DFT results

formula  case  theory  remark  quadrupole coupling C_Q of ¹¹⁵In [MHz]
reduced-density amorphous InGaZnO₄ (ρ = 5.53 g cm⁻³)  In atom (bonded to 5 O at 2.01 to 2.20 Å), undefected host, quenched structure no. 4  HSE06 on r²SCAN geometries  such values missed their lab check, which had only other elements; a learned potential made the glass  -147